orthorhombic AlHg₄Rb₂ScTe₈ (No. 16) was studied in HSE06, where its formation energy per atom equals -0.67 eV/atom.
Within r²SCAN, the neutral vanadium vacancy (next to 6 O) in monoclinic F₄MgO₄V₃ (No. 6) (24-atom host supercell) is found to have a total spin moment per cell of 5 Bohr magnetons and a largest local magnetic moment (spin contribution) of 1.518 Bohr magnetons.